{"compound": "Na2SiP2", "space_group": "Ibam", "method": "r²SCAN", "ΔH_f [eV/atom]": -0.53}
{"compound": "InCuPd₂", "space_group": "#123", "method": "GGA-PBEsol", "net magnetization [μB/atom]": 0.00}
{"compound": "Ag3TeBr", "space_group": "R3", "method": "r2SCAN with spin-orbit coupling", "r²SCAN single-axis weight of the spin polarisation at the bottom of the conduction band [%]": 50, "spin splitting at the bottom of the conduction band with the r2SCAN meta-GGA [meV]": 58, "r²SCAN VB-edge uniaxial spin fraction [%]": 100, "valence-band-edge spin splitting calculated with r²SCAN [meV]": 83, "Rashba coupling strength α_R at the bottom of the conduction band in r2SCAN [eV Å]": 0.71}
{"compound": "RbAuI3", "space_group": "C2/m", "method": "an independent-particle absorption spectrum (r2SCAN+rVV10, shifted to HSE06's gap)", "remark": "on HSE06's gap", "Δn(589 nm)": 0.984, "RI at 589 nm": 1.44}
{"compound": "Ta2CS2", "space_group": "P63/mmc", "method": "r2SCAN+rVV10", "net magnetization [μB/atom]": 0.00}
{"compound": "LiScZn4", "space_group": "Pmmm", "method": "r2SCAN+rVV10", "max. eigenvalue of the ω_p tensor [eV]": 5.91, "range of the plasma energy ħω_p over all directions (highest minus lowest) [eV]": 2.69}
{"compound": "Ag₄NaSb₂", "space_group": "#166", "method": "r²SCAN", "volume [Å^3/atom]": 22.8}
{"compound": "orthorhombic Cu₃Ge", "method": "r²SCAN", "volumetric mass density [g/cc]": 8.84, "formation energy ΔE_cp relative to the most competing phases [meV atom⁻¹]": 15, "cohesive energy per atom [eV/atom]": 3.88, "density of states at the Fermi energy [per eV per atom]": 0.26}
{"compound": "SrBeF4", "space_group": "I41/a", "method": "r²SCAN", "net magnetization [μB/atom]": 0.00}
{"compound": "AlSiTe₃", "space_group": "#162", "method": "r2SCAN+D4", "net magnetization [μB/atom]": 0.00}
{"compound": "Pd₂BeS₃", "space_group": "#119", "method": "r²SCAN", "volumetric mass density [g/cc]": 5.08, "formation energy ΔE_cp relative to the most competing phases [meV atom⁻¹]": 18, "cohesive energy per atom [eV/atom]": 4.18}
{"compound": "GeP₂", "space_group": "#26", "method": "r²SCAN", "bulk modulus K [GPa]": 21}
{"compound": "RuZrSi₃", "space_group": "#107", "method": "r²SCAN", "elastic shear modulus [GPa]": 48, "modulus of elasticity in tension [GPa]": 130}
{"compound": "MoO₂F₂", "space_group": "#146", "method": "DD-r2SCANH with spin-orbit coupling", "calculated E_g [eV]": 6.71}
{"compound": "Ga₂BaAsH₂", "space_group": "#8", "method": "G0W0 from r2SCAN (with r2SCAN's spin-orbit coupling added)", "calculated G0W0+SOC direct band gap [eV]": 1.24, "calculated minimum direct gap minus fundamental gap from G0W0 with spin-orbit coupling [eV]": 0.00}
{"compound": "PdAgRb₂Cl₅", "space_group": "#123", "method": "LDA", "net magnetization [μB/atom]": 0.00}